Calculated properties

| Formula | Space group | Functional | Remark | Result |
|---|---|---|---|---|
| Ag4Cd2SiGeS4Se4 | Amm2 | hybrid DFT (HSE06) | - | mass density 5.085 g/cm^3; mean nearest-neighbour distance 2.364 angstrom; unit-cell edge length a 8.001 angstrom; b-axis length 8.209 angstrom; c lattice constant 11.94 angstrom; Si–neighbour distance averaged over the 4 closest atoms 2.214 angstrom |
| Au3Ni2PdZn6 | No. 107 | DFT (r2SCAN) | - | mass density 11.93 g/cm^3; mean nearest-neighbour distance 2.586 angstrom; unit-cell edge length a 4.141 angstrom; c lattice constant 19.59 angstrom; Au–neighbour distance averaged over the 13 closest atoms 2.824 angstrom; Pd–neighbour distance averaged over the 13 closest atoms 2.791 angstrom |
| ordered YGa1.5Sc0.5N3 | No. 5 | hybrid DFT (HSE06) | - | mass density 6.202 g/cm^3; mean nearest-neighbour distance 2.153 angstrom; unit-cell edge length a 5.567 angstrom; b-axis length 9.548 angstrom; c lattice constant 5.532 angstrom; ∠(a, c) of the conventional cell 110.0 deg |
| ordered Rb0.75K0.25CO | No. 38 | hybrid DFT (HSE06) | - | mass density 3.052 g/cm^3; mean nearest-neighbour distance 1.763 angstrom; unit-cell edge length a 5.830 angstrom; b-axis length 5.831 angstrom; c lattice constant 13.04 angstrom; K–neighbour distance averaged over the 9 closest atoms 3.010 angstrom |
| Al3Cu3Se8Si | No. 81 | DFT (r2SCAN) | - | mass density 4.624 g/cm^3; mean nearest-neighbour distance 2.369 angstrom; unit-cell edge length a 5.600 angstrom; c lattice constant 10.67 angstrom; Al–neighbour distance averaged over the 4 closest atoms 2.402 angstrom |
| Ge3Pd5Pt | No. 38 | DFT (r2SCAN) | - | mass density 11.51 g/cm^3; mean nearest-neighbour distance 2.517 angstrom; unit-cell edge length a 3.581 angstrom; b-axis length 11.48 angstrom; c lattice constant 6.632 angstrom; Pt–neighbour distance averaged over the 10 closest atoms 2.758 angstrom |
| ordered Zn0.5Cd0.5Sn0.5Ge0.5As2 | No. 1 | DFT (r2SCAN) | - | mass density 5.483 g/cm^3; mean nearest-neighbour distance 2.493 angstrom; unit-cell edge length a 7.157 angstrom; b-axis length 7.163 angstrom; c lattice constant 13.19 angstrom; Ge–neighbour distance averaged over the 4 closest atoms 2.453 angstrom |
| CrFePd3Pt3 | No. 38 | DFT (r2SCAN) | - | mass density 14.32 g/cm^3; mean nearest-neighbour distance 2.726 angstrom; unit-cell edge length a 3.891 angstrom; b-axis length 7.753 angstrom; c lattice constant 7.780 angstrom; Pt–neighbour distance averaged over the 12 closest atoms 2.747 angstrom |
| ZrNbV4Ir2 | Pm | DFT (r2SCAN) | - | mass density 10.59 g/cm^3; mean nearest-neighbour distance 2.511 angstrom; unit-cell edge length a 4.946 angstrom; b-axis length 4.936 angstrom; c lattice constant 4.959 angstrom; ∠(a, c) of the conventional cell 90.00 deg |
| AsCaO8PZr | No. 8 | DFT (r2SCAN) | - | mass density 3.697 g/cm^3; mean nearest-neighbour distance 1.703 angstrom; unit-cell edge length a 8.281 angstrom; b-axis length 5.492 angstrom; c lattice constant 7.214 angstrom; ∠(a, c) of the conventional cell 90.23 deg |
| La2PSbY | No. 26 | DFT (r2SCAN) | - | mass density 5.988 g/cm^3; mean nearest-neighbour distance 3.060 angstrom; unit-cell edge length a 4.282 angstrom; b-axis length 8.215 angstrom; c lattice constant 8.189 angstrom; Sb–neighbour distance averaged over the 9 closest atoms 3.321 angstrom |
| MnCuZn2 | Pmmm | DFT (PBEsol) | - | mass density 8.274 g/cm^3; mean nearest-neighbour distance 2.574 angstrom; Cu–neighbour distance averaged over the 12 closest atoms 2.600 angstrom |
| BiSb3SeTe5 | Pm | r²SCAN+D3(BJ) | - | mass density 6.620 g/cm^3; mean nearest-neighbour distance 2.995 angstrom; unit-cell edge length a 7.381 angstrom; b-axis length 4.263 angstrom; c lattice constant 10.58 angstrom; ∠(a, c) of the conventional cell 103.4 deg |
| IrRhSc3Sn | No. 139 | DFT (r2SCAN) | - | mass density 8.082 g/cm^3; mean nearest-neighbour distance 2.836 angstrom; unit-cell edge length a 4.472 angstrom; c lattice constant 22.55 angstrom; Ir–neighbour distance averaged over the 13 closest atoms 2.948 angstrom; Rh–neighbour distance averaged over the 13 closest atoms 2.948 angstrom |
| Mn5Ta | No. 65 | DFT (PBEsol) | - | mass density 10.64 g/cm^3; mean nearest-neighbour distance 2.400 angstrom; unit-cell edge length a 3.998 angstrom; b-axis length 11.91 angstrom; c lattice constant 2.987 angstrom; Mn–neighbour distance averaged over the 8 closest atoms 2.483 angstrom |
| Al3CoPt | No. 11 | DFT (r2SCAN) | - | mass density 7.593 g/cm^3; mean nearest-neighbour distance 2.435 angstrom; unit-cell edge length a 5.046 angstrom; b-axis length 4.081 angstrom; c lattice constant 7.115 angstrom; ∠(a, c) of the conventional cell 90.08 deg |
| AgAl4Au3Cu4Mn4 | No. 215 | DFT (PBEsol) | - | mass density 9.415 g/cm^3; mean nearest-neighbour distance 2.634 angstrom; unit-cell edge length a 6.090 angstrom; Au–neighbour distance averaged over the 8 closest atoms 2.638 angstrom; Ag–neighbour distance averaged over the 8 closest atoms 2.635 angstrom |
| ordered BaMgSi0.75Ge0.25 | No. 6 | DFT (r2SCAN) | - | mass density 3.982 g/cm^3; mean nearest-neighbour distance 3.019 angstrom; unit-cell edge length a 8.224 angstrom; b-axis length 4.790 angstrom; c lattice constant 8.505 angstrom; ∠(a, c) of the conventional cell 90.23 deg |
| CaIn2N2Zn | No. 74 | DFT (r2SCAN) | - | mass density 5.968 g/cm^3; mean nearest-neighbour distance 2.109 angstrom; unit-cell edge length a 4.917 angstrom; b-axis length 4.935 angstrom; c lattice constant 16.66 angstrom; Ca–neighbour distance averaged over the 5 closest atoms 2.442 angstrom |
| ordered Mo0.5W0.5Ti2Al3 | No. 8 | DFT (r2SCAN) | - | mass density 5.607 g/cm^3; mean nearest-neighbour distance 2.745 angstrom; unit-cell edge length a 7.484 angstrom; b-axis length 8.067 angstrom; c lattice constant 6.487 angstrom; ∠(a, c) of the conventional cell 106.8 deg |
| ordered Ta0.5Nb1.5TiPt | No. 5 | DFT (r2SCAN) | - | mass density 11.70 g/cm^3; mean nearest-neighbour distance 2.623 angstrom; unit-cell edge length a 7.225 angstrom; b-axis length 7.204 angstrom; c lattice constant 5.157 angstrom; ∠(a, c) of the conventional cell 90.04 deg |
| Ag2Mg2PdPt | No. 6 | DFT (r2SCAN) | - | mass density 9.555 g/cm^3; mean nearest-neighbour distance 2.761 angstrom; Pd–neighbour distance averaged over the 12 closest atoms 2.865 angstrom; Ag–neighbour distance averaged over the 12 closest atoms 2.848 angstrom |
| Sr4MgZnAs4 | Cm | hybrid DFT (HSE06) | - | mass density 4.377 g/cm^3; mean nearest-neighbour distance 2.816 angstrom; unit-cell edge length a 16.69 angstrom; b-axis length 4.393 angstrom; c lattice constant 7.660 angstrom; ∠(a, c) of the conventional cell 90.81 deg |
| As4La5P2Y | No. 12 | DFT (r2SCAN) | - | mass density 5.600 g/cm^3; mean nearest-neighbour distance 3.002 angstrom; unit-cell edge length a 7.467 angstrom; b-axis length 12.93 angstrom; c lattice constant 7.465 angstrom; ∠(a, c) of the conventional cell 109.6 deg |
| Bi4Co2Hf3Sc5Zr4 | No. 38 | DFT (r2SCAN) | - | mass density 8.769 g/cm^3; mean nearest-neighbour distance 2.791 angstrom; unit-cell edge length a 7.468 angstrom; b-axis length 13.71 angstrom; c lattice constant 7.693 angstrom; Hf–neighbour distance averaged over the 2 closest atoms 2.801 angstrom |
| Ir3Mn4PtSn4 | No. 215 | DFT (r2SCAN) | not the ground state | mass density 10.39 g/cm^3; mean nearest-neighbour distance 2.662 angstrom; unit-cell edge length a 6.165 angstrom; Pt–neighbour distance averaged over the 8 closest atoms 2.693 angstrom; Ir–neighbour distance averaged over the 8 closest atoms 2.661 angstrom |
| Cr12Fe2Ru | I4/m | DFT (r2SCAN) | - | mass density 8.067 g/cm^3; mean nearest-neighbour distance 2.426 angstrom; unit-cell edge length a 6.351 angstrom; c lattice constant 8.540 angstrom; Ru–neighbour distance averaged over the 14 closest atoms 2.656 angstrom; Fe–neighbour distance averaged over the 14 closest atoms 2.623 angstrom |
| HfPZnZr2 | No. 36 | DFT (PBEsol) | - | mass density 7.993 g/cm^3; mean nearest-neighbour distance 2.561 angstrom; unit-cell edge length a 3.879 angstrom; b-axis length 10.32 angstrom; c lattice constant 9.489 angstrom; Zr–neighbour distance averaged over the 4 closest atoms 2.650 angstrom |
| ordered Sn0.6Si0.2Ge0.2 | No. 44 | DFT (r2SCAN) | - | mass density 5.221 g/cm^3; mean nearest-neighbour distance 2.589 angstrom; unit-cell edge length a 4.339 angstrom; b-axis length 21.90 angstrom; c lattice constant 6.115 angstrom; Si–neighbour distance averaged over the 4 closest atoms 2.512 angstrom |
| S4Se2Sn3 | No. 8 | r²SCAN+D3(BJ) | - | mass density 4.918 g/cm^3; mean nearest-neighbour distance 2.602 angstrom; unit-cell edge length a 36.38 angstrom; b-axis length 3.719 angstrom; c lattice constant 6.426 angstrom; ∠(a, c) of the conventional cell 93.67 deg |
| Co2FeNi5 | No. 65 | DFT (r2SCAN) | - | mass density 9.016 g/cm^3; mean nearest-neighbour distance 2.450 angstrom; unit-cell edge length a 6.952 angstrom; b-axis length 7.153 angstrom; c lattice constant 3.461 angstrom; Co–neighbour distance averaged over the 12 closest atoms 2.478 angstrom |
| AlInSe2 | Cm | r²SCAN+D3(BJ) | - | mass density 4.607 g/cm^3; mean nearest-neighbour distance 2.466 angstrom; unit-cell edge length a 16.88 angstrom; b-axis length 3.852 angstrom; c lattice constant 6.704 angstrom; ∠(a, c) of the conventional cell 97.62 deg |